Task: estimate the optB88-vdW//rev-vdW-DF2 result for RuF* → Ru* + F* on N-precovered Ru(0001) (5.9 N/nm²) (surface cell area 1.02 nm²) (remark: this method puts whole depositions too far uphill).
Answer: reaction energy E<sub>rxn</sub>, non-interacting separate adsorbates 0.70 eV